Ag3(AsF6)F2 [#21] by r2SCAN+rVV10 → theoretical density 4.86 g/cm3
Ba3Yb2O5Te [#123] by DFT (r2SCAN) → effective mass of holes in the a–b plane 0.72 m_0
PtCu2Au [#47] by DFT (r2SCAN) → C11 266 GPa, C12 169 GPa, C13 130 GPa, C22 197 GPa, C23 163 GPa, C33 276 GPa
NiCuAs [#129] by DFT (r2SCAN) → optical absorption per unit volume of a small spherical particle in water between 400 and 700 nm 21 μm²/μm³, optical absorption per unit volume of a small spherical particle in water between 700 and 1350 nm 7.3 μm²/μm³